Computed values

Experiment gives undoped BaSi2 (orthorhombic) a band gap of 1.3 eV (polycrystal, resistivity vs temperature).
Q: What does GW (G0W0@r2SCAN) give for a zinc dopant on a silicon site in cubic barium silicide (1 in every 32 substituted)?
A: The computed largest eigenvalue gap in the neighborhood of the Fermi level is 0.309 eV and the computed E_gap (HOMO-LUMO) is 0.309 eV.

Q: What does HSE06 give for thortveitite-type indium pyrosilicate?
A: The computed largest eigenvalue gap in the neighborhood of the Fermi level is 4.745 eV and the computed E_gap (HOMO-LUMO) is 4.745 eV.